First-principles data

Compound	Case	Functional	Remark	Binding energy (positive if bound) relative to 2 separate atoms of interstitial H 5.8 Å into the amorphous Al2O3 (Fermi level at mid-gap of Ge) [eV]	Binding energy (positive if bound) relative to 2 separate atoms of interstitial H 5.8 Å into the amorphous Al2O3 (Fermi level at the CBM of Ge) [eV]
missing oxygen atom with 2 added hydrogen atoms near the Ge(001)/Al2O3 interface	0.4 Å into amorphous Al2O3 from interface 1, the upper Ge(001) face against Al2O3	HSE06 hybrid DFT	one site in one model; the passivant doesn't stay bonded at the defect; not checked against measurements	-0.57	0.09